First-principles data

According to r²SCAN on HSE06 geometries, Hg on Al's site in wurtzite AlN (P63mc) (charge +1, spin 1, about Cs symmetry, nucleus: Al with 4 N at 1.88 to 1.90 Å, 1.9 Å from the atom with the most spin, mean of 2 alike) has a quadrupole coupling eQVzz/h of ²⁷Al of 4.39 MHz and a net spin on the atom (in its Voronoi cell) of -0.002 electrons.
At the r²SCAN+rVV10 level, the etch step *TiCl + HCl(g) → *TiCl-Cl + H (on 1 O) (HCl splitting its H-Cl bond; once the site has reacted with 1 HCl) on bare tetragonal SrTiO3(001), TiO2-ended (1.21 nm² cell) (remark: not checked against measurements; a higher saddle may lie on the way; other bonds change too; the product isn't quite the equation's; the saddle covers only a later part of the step; the saddle covers only part of the step; the saddle may be that of another motion) shows a reverse barrier of 1.23 eV.
According to PBEsol, an anatase TiO2 supercell of 16 formula units with 1 Ga and 1 V substituting for Ti (lowest in energy of the arrangements tried, cell shape and volume relaxed, space group P1, parent anatase cell axes with a ≤ b) (remark: not checked against measurements; the cell is polar, so this may be a frozen ferroelectric's response; includes local shifts around the defects) has an ionic polarization from formal charges of 4.2 μC/cm².
At the optB88-vdW on rev-vdW-DF2 geometries level, an ordered monolayer of the thiol C18H38S (R-SH → RS* + ½ H2, R = octadecyl) on bare θ-TaN(0001), Ta termination (molecular coverage 4.48 nm⁻², 1 per periodic cell) (remark: not checked against measurements; the uncoated surface has a lower, rebuilt form) shows a reaction energy per molecule (from the uncoated surface and the gas, negative if favourable) of -4.98 eV.
At the HSE06 level, an As dangling bond (backed by two Ga and one In) with added OH near the interface of Al2O3 on In0.5Ga0.5As(110) (0.6 Å below interface 1 on the In0.5Ga0.5As side, top Al2O3/In0.5Ga0.5As(110) interface) (remark: one site in one model; the passivant doesn't stay bonded at the defect; the defect moves or rebonds away from this site; its depth differs with its charge; this method missed its lab check) shows an isotropic As-75 hyperfine coupling of the atom with the most spin (charge state -1) of 0.6 MHz.
According to RPBE on rescaled rev-vdW-DF2 geometries, Sb in place of one Ru atom in the top plane of the Ru(10-11) surface (remark: the same calculation in rev-vdW-DF2 missed its lab check on pure metals) has a substitution energy (Sb taken from gaseous SbH3 minus 3/2 H2, Ru returned to solid Ru) of -2.88 eV and a segregation energy (from the like site 4.4 Å deep, negative if this site is favored) of -2.78 eV.
According to PBEsol, Pb/Ir(100) (single adatom) (remark: the same calculation in r2SCAN+rVV10 missed its lab check on barriers) has a hopping diffusion barrier in the easiest direction of 0.562 eV.
According to TASK, interstitial oxygen near the 4H-SiC(1-100)/SiO2 interface (depth 0.0 Å in 4H-SiC (interface 2), coordination 1C+1Si for q = +1, 2Si for q = -2) (remark: one site in one model; a metastable level in HSE06; its rebonding leaves an atom further out short of a bond; its depth differs with its charge; the same calculation in HSE06 missed its lab check) has a transition level above valence band of 4H-SiC (0/-1) of 1.63 eV.
At the G0W0@ωB97X-D3(BJ)//ωB97X-D3(BJ) level, gaseous Ni(EtCp) (name: (ethylcyclopentadienyl)nickel) (remark: not checked against measurements) shows a binding energy of occupied level 1 (counted from the highest, with levels of like energy grouped) of 6.6 eV, a binding energy of occupied level 2 (counted from the highest, with levels of like energy grouped) of 7.0 eV, a binding energy of occupied level 3 (counted from the highest, with levels of like energy grouped) of 7.4 eV, a binding energy of occupied level 4 (counted from the highest, with levels of like energy grouped) of 7.5 eV, a binding energy of occupied level 5 (counted from the highest, with levels of like energy grouped) of 7.8 eV and a binding energy of occupied level 6 (counted from the highest, with levels of like energy grouped) of 8.3 eV.
At the PBEsol on HSE06 geometries level, Ti on Hf's site next to interstitial H in HfZrO4 (Pc) (polar orthorhombic phase, Hf and Zr in alternate (001) planes, charge 0, spin 1/2, about C1 symmetry, nucleus: Ti with 7 O at 2.08 to 2.36 Å and 1 H at 2.30 Å, part of the defect and with the most spin) (remark: transition-metal guests' couplings missed their lab check; much of the isotropic part may be the PAW potential's error; the orbital term is left out, and may be large) shows an isotropic ⁴⁷Ti hyperfine coupling a of 34.1 MHz.
According to HSE06, N on Si's site next to interstitial Ni in diamond cubic Si (Fd-3m) (net spin 1 μB at charge 0 and 0 μB at charge -1) (remark: from an extrapolated curve; such barriers missed their lab check, and real ones can be far lower) has a classical capture barrier from the configuration-coordinate curves (hole capture at charge -1) of 0.30 eV.
According to ωB97M-V/C-PCM//B3LYP-D4, the aqueous cleavage of the Si-H bond of SiH-H on an edge of a ten-atom cage cut from silicon and capped with H, as on a (100) face (a cluster model of silicon) by water (helped by NH3) (3 additional explicit water molecules, 1 M etchant, associative mechanism) (remark: this method missed its lab check) has a Gibbs energy barrier at 25 °C (largest rise from the reactants or any minimum reached first) of 100.9 kJ/mol and a log10 of the Eyring rate per bond in s⁻¹ (25 °C, 1 mol/L of etchant) of -4.9.
According to ωB97M-V/C-PCM//B3LYP-D4, the aqueous oxidation of the Si-H bond of Si-H at a corner of a ten-atom cage cut from silicon and capped with H, as on a (111) face (a cluster model of silicon) by ClO⁻ (reactants plus 3 explicit H2O, etchant conc. 1 M, multistep oxidative route) (remark: this method missed its lab check; only the oxidant's O transfer was searched, and its Cl transfer may be much faster) has a Gibbs energy barrier at 25 °C (largest rise from the reactants or any minimum reached first) of 93.2 kJ/mol and a log10 of the Eyring rate per bond in s⁻¹ (25 °C, 1 mol/L of etchant) of -3.5.
According to LC-ωPBE-D3(BJ)/SMD//B3LYP-D4 with no outer waters, the aqueous conversion of [SnI(H2O)5]⁺ (pentagonal pyramidal, singlet) to [SnI(H2O)3]⁺ (seesaw, singlet) (balanced by liquid water) (remark: not checked against measurements; a structure keeps a stray imaginary mode) has a standard Gibbs energy change at 25 °C of -23.0 kJ/mol.
At the r²SCAN level, the point defect O(i) in Ti3SiC2 (P6_3/mmc, no. 194) (kick-out configuration with O on the C site, in equilibrium with 1 bar O2, provided no compound precipitates) (remark: not checked against measurements; the lowest interstitial has a host atom off its site, which may take a high barrier to reach; beyond the dilute limit, so only a formal value) shows a log10 of the solubility in O atoms per host atom (100 °C) of 32.2, a log10 of the solubility in O atoms per host atom (400 °C) of 15.8 and a log10 of the solubility in O atoms per host atom (800 °C) of 8.3.
According to PBEsol ΔSCF on r²SCAN+rVV10 geometries, a C atom (bonded to H and 2 C) of intact adsorbed acetylacetone (enol) on hydroxylated monoclinic HfO2(-111), with 2.3 terminal OH, 2.3 bridging OH and 2.3 H2O per nm² (coverage 0.76 per nm²) (remark: not checked against measurements; at best metastable, as a reacted form is lower) has a core-level C 1s binding-energy shift (relative to C bonded to H and 2 C in gaseous Hacac) of 0.14 eV.